With r²SCAN, we obtain for an O atom (bonded to 3 In and 1 Ga; 3.06 Å from the defect) at an O vacancy holding one H (charge -1; as H on metal; the missing O was bonded to 1 In and 2 Ga; nearest metals Ga at 1.7 Å, Ga at 1.9 Å, In at 2.0 Å, In at 3.2 Å and Ga at 3.2 Å) in amorphous In-Ga mixed oxide with a molar In-to-Ga ratio of 3:1 (remark: not checked against measurements; a learned potential made the glass; it may ionize in a larger cell; metals trap two of the electrons, and in HSE06 such forms are almost never as stable as charge +1; without the cell's charged background, about 0.2 eV higher per unit of positive charge; with the core hole its sign may differ) an initial-state O 1s binding energy relative to the average for oxygen in the defect-free film of 0.42 eV and an initial-state contribution to the O 1s binding energy shift, referenced to the same atom with no defect present of -0.31 eV.